DFT results

## CaCoNiGe2(100) surface [I-4m2, #119], film thickness 4.0 Å
r2SCAN+rVV10 results
electronic density of states near the Fermi level (within about 0.2 eV): 0.617 states/eV per atom
near-E_F spin polarization: -18.65 %
max. atomic spin moment m_s: 1.790 μB

## Ni5Ge(110) surface [Cmme, #67], film thickness 4.0 Å
DFT-PBEsol results
electronic density of states near the Fermi level (within about 0.2 eV): 1.595 states/eV per atom
near-E_F spin polarization: -62.41 %
max. atomic spin moment m_s: 0.545 μB

## YRh2B2C [I4/mmm, #139]
DFT-r2SCAN results
electronic density of states near the Fermi level (within about 0.2 eV): 0.321 states/eV per atom

## NbNiSi2 [P4/nmm], (100) surface, 8.9 Å film
TM results
electronic density of states near the Fermi level (within about 0.2 eV): 0.849 states/eV per atom
near-E_F spin polarization: -0.38 %
max. atomic spin moment m_s: 0.014 μB

## Ca3YHf2As6(010) surface [C2/m, #12], film thickness 11.9 Å
DFT-r2SCAN results
electronic density of states near the Fermi level (within about 0.2 eV): 0.353 states/eV per atom

## MoMn2Ga(110) surface [P4/mmm, #123], film thickness 8.4 Å
WC results
remark: doubtful
electronic density of states near the Fermi level (within about 0.2 eV): 1.274 states/eV per atom
near-E_F spin polarization: 4.43 %
max. atomic spin moment m_s: 2.908 μB

## Y5RuCu4, thin film exposing the (110) face, ~7 Å thick
DFT (LDA) results
electronic density of states near the Fermi level (within about 0.2 eV): 0.822 states/eV per atom

## SnGe [P63mc]
DFT (LDA) results
electronic density of states near the Fermi level (within about 0.2 eV): 0.050 states/eV per atom

## Ra2Si(311) surface [Fm-3m, #225], film thickness 9.7 Å
DFT-PBEsol results
electronic density of states near the Fermi level (within about 0.2 eV): 0.851 states/eV per atom

## Ru2Co3Al5 [P4/mmm, #123]
mTASK results
electronic density of states near the Fermi level (within about 0.2 eV): 0.340 states/eV per atom

## Hf4BiAsP2(11-20) surface [P-6m2, #187], film thickness 7.5 Å
DFT-PBEsol results
electronic density of states near the Fermi level (within about 0.2 eV): 0.565 states/eV per atom

## Ti4AgZn(110) surface [P4/mmm, #123], film thickness 6.2 Å
r2SCAN+SOC results
electronic density of states near the Fermi level (within about 0.2 eV): 1.450 states/eV per atom